DFT results

[the study of a defect (r2SCAN, against HSE06's band edges)] InGaAl2N4 (space group I-4), Be on Al's site: dopant's formation energy in mid-gap = 1.59 eV
[the study of a defect (r2SCAN, against HSE06's band edges, with one trapped carrier's self-interaction removed)] ordered Mg0.25Zn0.75O (space group Pmn21), lithium replacing zinc: dopant's formation energy in mid-gap = 0.82 eV